Computed values

TiRhPd2 (space group P4/mmm) was studied in DFT-r2SCAN, where its field gradient Vzz (Ti) equals 0.65 ×10²¹ V/m², its field gradient's asymmetry (Ti) equals 0.00, its quadrupole coupling size (Ti) equals 3.91 MHz, its highest NQR line (Ti) equals 0.837 MHz, its field gradient Vzz (Rh) equals -4.77 ×10²¹ V/m² and its field gradient's asymmetry (Rh) equals 0.00.

AlIrO8Sr4 (space group #14) was studied in DFT-r2SCAN, where its mean Bader basin volume (Sr) equals 16.5 Å³, its mean Bader basin volume (Al) equals 3.5 Å³, its mean Bader basin volume (Ir) equals 11.1 Å³ and its mean Bader basin volume (O) equals 14.8 Å³.

Within r²SCAN+rVV10, MoSe6Te2W3 (space group #187) is found to have an electron mass (in the ab plane) of 0.45 m_e and an electron mass (along c) of 1.8 m_e.

Within DFT-r2SCAN, AuMg4Pt2Rh (space group #166) is found to have a width of hyperbolic range of 0.00 eV and a mean interband ε2 from 800 to 2500 nm of 22.